binary-encounter-Bethe (BEB) theory on Hartree-Fock orbitals with an ωB97M-V threshold gives gaseous YS (name: yttrium monosulfide) (remark: not checked against measurements; Hartree-Fock's electronic state may differ from DFT's) a total electron impact ionisation cross-section at 50 eV of 11.3 Å², a total electron impact ionisation cross-section at 70 eV of 10.8 Å², a total electron impact ionisation cross-section at 100 eV of 9.68 Å², a total electron impact ionisation cross-section at 200 eV of 6.94 Å², a total electron impact ionisation cross-section at 500 eV of 3.79 Å² and a total electron impact ionisation cross-section at 1000 eV of 2.24 Å².
binary-encounter-Bethe (BEB) theory on Hartree-Fock orbitals with an ωB97M-V threshold gives gaseous Ga(PH3) (name: (phosphine)gallium) (remark: not checked against measurements) a total electron impact ionisation cross-section at 50 eV of 9.51 Å², a total electron impact ionisation cross-section at 70 eV of 9.28 Å², a total electron impact ionisation cross-section at 100 eV of 8.48 Å², a total electron impact ionisation cross-section at 200 eV of 6.31 Å², a total electron impact ionisation cross-section at 500 eV of 3.67 Å² and a total electron impact ionisation cross-section at 1000 eV of 2.26 Å².
binary-encounter-Bethe (BEB) theory on Hartree-Fock orbitals with an ωB97M-V threshold gives gaseous As(NH2)2 (name: diamidoarsenic) (remark: not checked against measurements) a total electron impact ionisation cross-section at 50 eV of 8.75 Å², a total electron impact ionisation cross-section at 70 eV of 9.09 Å², a total electron impact ionisation cross-section at 100 eV of 8.73 Å², a total electron impact ionisation cross-section at 200 eV of 6.80 Å², a total electron impact ionisation cross-section at 500 eV of 3.94 Å² and a total electron impact ionisation cross-section at 1000 eV of 2.37 Å².
binary-encounter-Bethe (BEB) theory on Hartree-Fock orbitals with an ωB97M-V threshold gives gaseous CoCp(PH3) (name: (cyclopentadienyl)(phosphine)cobalt) (remark: not checked against measurements; Hartree-Fock's electronic state may differ from DFT's) a total electron impact ionisation cross-section at 50 eV of 17.4 Å², a total electron impact ionisation cross-section at 70 eV of 18.5 Å², a total electron impact ionisation cross-section at 100 eV of 18.3 Å², a total electron impact ionisation cross-section at 200 eV of 15.0 Å², a total electron impact ionisation cross-section at 500 eV of 9.17 Å² and a total electron impact ionisation cross-section at 1000 eV of 5.67 Å².
binary-encounter-Bethe (BEB) theory on Hartree-Fock orbitals with an ωB97M-V threshold predicts that gaseous Fe(OH)(Me-amd) (name: (N,N'-dimethylacetamidinato)(hydroxo)iron) (remark: not checked against measurements; Hartree-Fock's electronic state may differ from DFT's) has a total electron impact ionisation cross-section at 50 eV of 16.7 Å², a total electron impact ionisation cross-section at 70 eV of 18.3 Å², a total electron impact ionisation cross-section at 100 eV of 18.3 Å², a total electron impact ionisation cross-section at 200 eV of 15.3 Å², a total electron impact ionisation cross-section at 500 eV of 9.46 Å² and a total electron impact ionisation cross-section at 1000 eV of 5.86 Å².
binary-encounter-Bethe (BEB) theory on Hartree-Fock orbitals with an ωB97M-V threshold predicts that gaseous CdMe (name: methylcadmium) (remark: not checked against measurements) has a total electron impact ionisation cross-section at 50 eV of 7.61 Å², a total electron impact ionisation cross-section at 70 eV of 7.88 Å², a total electron impact ionisation cross-section at 100 eV of 7.60 Å², a total electron impact ionisation cross-section at 200 eV of 6.13 Å², a total electron impact ionisation cross-section at 500 eV of 3.72 Å² and a total electron impact ionisation cross-section at 1000 eV of 2.30 Å².
binary-encounter-Bethe (BEB) theory on Hartree-Fock orbitals with an ωB97M-V threshold gives gaseous TiCp(NMe2)3 (name: (cyclopentadienyl)tris(dimethylamido)titanium) (remark: not checked against measurements; Hartree-Fock's electronic state may differ from DFT's) a total electron impact ionisation cross-section at 50 eV of 35.3 Å², a total electron impact ionisation cross-section at 70 eV of 37.6 Å², a total electron impact ionisation cross-section at 100 eV of 36.8 Å², a total electron impact ionisation cross-section at 200 eV of 29.4 Å², a total electron impact ionisation cross-section at 500 eV of 17.3 Å² and a total electron impact ionisation cross-section at 1000 eV of 10.5 Å².
binary-encounter-Bethe (BEB) theory on Hartree-Fock orbitals with an ωB97M-V threshold gives gaseous Rh(Me-amd)(CO)2 (name: dicarbonyl(N,N'-dimethylacetamidinato)rhodium) (remark: not checked against measurements; Hartree-Fock's electronic state may differ from DFT's) a total electron impact ionisation cross-section at 50 eV of 21.7 Å², a total electron impact ionisation cross-section at 70 eV of 23.7 Å², a total electron impact ionisation cross-section at 100 eV of 23.8 Å², a total electron impact ionisation cross-section at 200 eV of 19.7 Å², a total electron impact ionisation cross-section at 500 eV of 12.0 Å² and a total electron impact ionisation cross-section at 1000 eV of 7.38 Å².